| Formula | Space group | Case | Method | Result |
|---|---|---|---|---|
| rhombohedral BaTiO3 | R3m | at 300 K | r2SCAN | frequency at 50% cumulative lattice thermal conductivity 74 cm-1; frequency at 90% cumulative lattice thermal conductivity 334 cm-1 |
| MgSb4Se7 | C2/m | - | HSE06+SOC | undoped thermopower S at 300 K with relaxation time inversely proportional to the DOS -620 μV/K; undoped thermopower S at 600 K with relaxation time inversely proportional to the DOS -453 μV/K; undoped thermopower S at 900 K with relaxation time inversely proportional to the DOS -318 μV/K |